Task: estimate the one-shot HSE06 on r2SCAN+rVV10 orbitals and geometries result for a free-standing (011) film of 8 cation layers cut from polar orthorhombic (Pca21) Hf0.5Zr0.5O2 (polar axis c, Hf and Zr in alternate planes, with 1 × (O replaced by 2 Cl) on each face per 37 Å² cell, faces named by its polarization as cut) (remark: not checked against measurements; the film left that phase as it relaxed, and what it became depends on the search; the k-mesh can miss a band edge).
Answer: IP of the P+ surface 8.88 eV, ionisation energy I of the surface with negative bound charge 8.95 eV, electron affinity (positive polarization face) 3.78 eV, EA (negative polar face) 3.85 eV and calculated band gap Eg (counting any surface states) 5.10 eV

Q: What does one-shot HSE06 on r2SCAN+rVV10 orbitals and geometries give for an isolated slab with 6 metal-atom layers built from bulk P42/nmc HfO2 in the (110) orientation (Miller indices referred to a 3.6 × 3.6 × 5.2 Å cell, 2 H2O adsorbed per 26 Å² surface cell on each side) (remark: this method missed its lab check; it may have no barrier to the lower form; sensitive to the arrangement of H; only metastable; the k-mesh can miss a band edge)?
A: The depth of the bulk valence band maximum below the average of the two surface vacuum levels is 6.66 eV.

Task: estimate the r2SCAN+rVV10 result for an isolated slab with 5 metal-atom layers built from bulk P42/nmc ZrO2 in the (101) orientation (planes indexed in a 3.6 × 3.6 × 5.2 Å lattice, strained by +3% along both in-plane axes, bare surfaces) (remark: the same calculation in HSE06 missed its lab check; it may have no barrier to the lower form; only metastable; the k-mesh can miss a band edge).
Answer: depth of the bulk valence band maximum below the average of the two surface vacuum levels 7.36 eV